We ran r²SCAN0 on VN [I41md] (remark: doubtful) and found that its theoretical minimum vertical band gap is 1.381 eV.
We ran r2SCAN on ZnIn2PbAs4 [I-42m, no. 121] (remark: doubtful: differences from other cells or methods may come from unequal k-meshes, smearings or other settings) and found that its modulus of rigidity (Hill average) is 29.08 GPa, its E_Hill is 74.56 GPa, its elastic stiffness c11 is 81.32 GPa, its elastic stiffness c12 is 44.68 GPa, its elastic stiffness c13 is 44.30 GPa and its elastic stiffness c33 is 83.95 GPa.
We ran PBEsol on Ag2MnSnS4 [I-4] and found that its net magnetization is 0.00 μB per atom.
When TiSiC2 [R3m] (R3m order with 25% unlike pairs) is calculated with r2SCAN, the volume per atom is 11.7 Å3/atom.